DFT results

compound	functional	Eckart transmission coefficient for the highest-energy transition state at 100 °C	Eckart transmission coefficient for the highest-energy transition state at 200 °C	Eckart transmission coefficient for the highest-energy transition state at 300 °C	Eckart transmission coefficient for the highest-energy transition state at 400 °C
protonolysis reaction WCl6 + HN(CH3)2 → W(N(CH3)2)Cl5 + HCl in the gas phase	ωB97M-V//ωB97X-D3(BJ)	1	1	1	1